Q: What does LDA give for a neutral B interstitial in ε-ZrH2 in I4/mmm (24-atom cell, H-rich) (remark: doubtful: it includes the strain energy of another functional's geometry)?
A: The formation energy is 1.3 eV.

Task: estimate the GGA-PBE result for neutral antisite Sn on the Si sublattice (SnSi) (next to 4 Si) in SnSi7 in P-43m (Si-rich case, periodic cell with 32 atoms).
Answer: formation energy -0.3 eV

Task: estimate the GGA-PBE result for a neutral missing O atom (VO) (4-fold site) in Zr3TiO8 in I-42m (pure-element reservoirs, 24-atom supercell).
Answer: formation energy 5.5 eV

Q: What does r²SCAN give for neutral O at an interstitial site (O(i)) in NiAs-type SnCu (Cu-rich case, periodic cell with 32 atoms) (remark: doubtful: it includes the strain energy of another functional's geometry)?
A: The formation energy is -0.2 eV.

Task: estimate the PET-OMAD-S (machine-learned potential) result for a neutral missing W atom (VW) in TiW2B6 in R-3m (pure-element reservoirs, 36-atom supercell).
Answer: formation energy -0.3 eV

Q: What does LDA give for a neutral missing Al atom (VAl) in α-zinc aluminum sulfide (pure-element reservoirs, 28-atom supercell)?
A: The formation energy is 6.4 eV.

Task: estimate the PET-OMat-S (machine-learned potential) result for a neutral missing Hf atom (VHf) in HfZrC2 in R-3m (pure-element reservoirs, 28-atom supercell).
Answer: formation energy 9.0 eV

Q: What does PBE+D3(BJ) give for neutral F at an interstitial site (F(i)) in WMoS4 in R3m (pure-element reservoirs, 24-atom supercell)?
A: The formation energy is 0.2 eV.

Q: What does GGA-PBEsol give for a neutral missing N atom (VN) (next to 2 Al and 4 Sc) in ScAlN2 in Cmmm (32-atom supercell under +1.6% (110) biaxial strain ({100} of the parent cubic lattice), pure-element chemical potentials)?
A: The formation energy is 3.7 eV.

Q: What does rVV10 give for a neutral S-on-Se antisite (next to 2 Ge and 1 Sn) in SnGeSSe in Pm (32-atom cell, from the pure elements)?
A: The formation energy is -0.3 eV.

Q: What does GGA-PBE give for a neutral Ti vacancy (site 1 of 2) in CaTi4P6O24 in R-3 (35-atom cell, from the pure elements) (remark: doubtful: it includes the strain energy of another functional's geometry)?
A: The formation energy is 16.5 eV.

Q: What does PET-MAD-S 1.6 (machine-learned potential) give for a neutral missing Nb atom (VNb) in HfNbCN in P4/mmm (pure-element reservoirs, 32-atom supercell)?
A: The formation energy is 3.4 eV.

Q: What does GGA-PBEsol give for neutral antisite Nb on the Ti sublattice (NbTi) in TiNbRu4Al2 in R-3m (pure-element reservoirs, 32-atom supercell)?
A: The formation energy is 0.4 eV.

Q: What does rev-vdW-DF2 give for a neutral missing Hf atom (VHf) in B1 hafnium(III) nitride (N-rich case, periodic cell with 32 atoms) (remark: doubtful: it includes the strain energy of another functional's geometry)?
A: The formation energy is -1.8 eV.

Task: estimate the GGA-PBEsol result for a neutral Si vacancy (site 3 of 4) in LaTi3Si4 in Pm (32-atom cell, from the pure elements) (remark: doubtful: it includes the strain energy of another functional's geometry).
Answer: formation energy 3.0 eV

Task: estimate the r²SCAN result for a neutral missing O atom (VO) (site 2 of 4) in CdZn6O7 in C2/m (pure-element reservoirs, 42-atom supercell) (remark: doubtful: it includes the strain energy of another functional's geometry).
Answer: formation energy 4.1 eV

Q: What does GGA-PBE give for neutral antisite Ti on the P sublattice (TiP) (site 1 of 2) in Ti2P in P-62m (P-rich case, periodic cell with 27 atoms)?
A: The formation energy is 6.0 eV.

Task: estimate the r²SCAN+D3(BJ)-ATM+SOC result for neutral antisite Ti on the Ta sublattice (TiTa) in TiNb2TaC4 in P2/m (pure-element reservoirs, 32-atom supercell) (remark: doubtful: it includes the strain energy of another functional's geometry).
Answer: formation energy -0.7 eV

Task: estimate the PET-OMat-S (machine-learned potential) result for neutral antisite W on the Mo sublattice (WMo) (site 1 of 3) in WMo3S8 in Pmm2 (pure-element reservoirs, 24-atom supercell) (remark: doubtful: it includes the strain energy of another functional's geometry).
Answer: formation energy 0.2 eV

Task: estimate the MACE-MPA-0 (machine-learned potential) result for a neutral missing Nb atom (VNb) in layered lithium niobite (pure-element reservoirs, 32-atom supercell).
Answer: formation energy 1.8 eV

Q: What does PBE+D3(BJ) give for a neutral missing S atom (VS) (site 1 of 3) in Zr2S3Te in P3m1 (pure-element reservoirs, 24-atom supercell)?
A: The formation energy is 2.1 eV.

Q: What does GGA-PBEsol give for a neutral Co-on-Fe antisite in B2 CoFe in Pm-3m (32-atom cell, Co-rich)?
A: The formation energy is 0.2 eV.

Task: estimate the r²SCAN result for a neutral missing O atom (VO) in KBa4Sb3O in I4/mcm (pure-element reservoirs, 36-atom supercell).
Answer: formation energy 5.8 eV

Task: estimate the MACE-MPA-0 (machine-learned potential) result for a neutral As-on-Ga antisite in GaAl2As3 in P3m1 (24-atom cell, from the pure elements).
Answer: formation energy 1.6 eV

Task: estimate the GGA-PBEsol result for a neutral O vacancy (site 1 of 3) in GeSi2O6 in C2 (36-atom cell, from the pure elements).
Answer: formation energy 4.0 eV

Q: What does PET-MAD-S 1.6 (machine-learned potential) give for neutral antisite Si on the Ga sublattice (SiGa) in ThGaSi in I-4m2 (pure-element reservoirs, 30-atom supercell)?
A: The formation energy is 0.2 eV.

Task: estimate the GGA-PBE result for a neutral missing H atom (VH) (next to 1 Fe) in SrMg2FeH8 in P-3m1 (pure-element reservoirs, 36-atom supercell).
Answer: formation energy 1.3 eV

Task: estimate the GGA-PBE result for a neutral Si-on-Zr antisite (site 2 of 2) in Zr2GeSiO8 in I-4 (24-atom cell, from the pure elements).
Answer: formation energy 5.4 eV

Task: estimate the r²SCAN result for a neutral missing Mg atom (VMg) in Nowotny–Juza LiMgAs (pure-element reservoirs, 48-atom supercell).
Answer: formation energy 3.8 eV

Task: estimate the GGA-PBE result for a neutral missing O atom (Va(O)) (site 4 of 4) in MnFeV2O7 in C2 (pure-element reservoirs, 33-atom supercell).
Answer: formation energy 3.9 eV

Task: estimate the r²SCAN result for a neutral As vacancy (site 2 of 2) in Ga4PAs3 in Pmm2 (32-atom cell, from the pure elements) (remark: doubtful: it includes the strain energy of another functional's geometry).
Answer: formation energy 3.9 eV

Q: What does MACE-MPA-0 (machine-learned potential) give for the neutral O self-interstitial (O(i)) in m-hafnium(IV) oxide (O-rich case, periodic cell with 24 atoms)?
A: The formation energy is 1.8 eV.